Computed values

isolated slab with 6 metal-atom layers built from bulk P42/nmc Hf<sub>0.5</sub>Zr<sub>0.5</sub>O<sub>2</sub> in the (101) orientation, indexed on a 3.6 × 3.6 × 5.2 Å cell, Hf and Zr in alternate planes, bare, doped with 1 Ti for Hf per 45 Å² cell, dopants in the outermost cation layer by r²SCAN+rVV10 (remark: not checked against measurements; the doped film is only metastable) → average effective coordination number of Ti 4.8, mean Ti bond distance 1.917 Å, ⟨q<sub>Bader</sub>⟩ of Ti 2.30 e, mean per-bond change in bond vector at large distances from the dopants 0.02 Å